crystal, space group, method, result
Cs₂ScI₅, I4mm, r2SCAN+rVV10 shifted to the HSE06 gap, RI (long-wavelength limit) 1.87; high-frequency dielectric constant 3.51; n(589 nm) 1.95; optical anisotropy Δn in the long-wavelength limit 0.024; birefringence at 589 nm 0.025; Abbe number 16
NaBeInBr₄, P2₁/m, r2SCAN+rVV10 shifted to the HSE06 gap, RI (long-wavelength limit) 1.96; high-frequency dielectric constant 3.85; n(589 nm) 2.03; optical anisotropy Δn in the long-wavelength limit 0.062; birefringence at 589 nm 0.071; Abbe number 20
Ca₂MgBiSb, Cmc2₁, r2SCAN shifted to the HSE06 gap + spin-orbit coupling, RI (long-wavelength limit) 3.25; high-frequency dielectric constant 10.5; n(589 nm) 4.18; optical anisotropy Δn in the long-wavelength limit 0.104; birefringence at 589 nm 0.330; photon energy at which the direct absorption coefficient reaches 1 μm⁻¹ 1.34 eV
Mn₂(SO₄)₃, C2/c, r2SCAN+U shifted to the HSE06 gap, RI (long-wavelength limit) 1.84; high-frequency dielectric constant 3.37; n(589 nm) 1.93; optical anisotropy Δn in the long-wavelength limit 0.162; birefringence at 589 nm 0.223; Abbe number 9.1